Simulation summary

Q: What does r2SCAN give for Ni4Hf3Ge4 in #71?
A: The net spin moment is 0.00 μB/atom.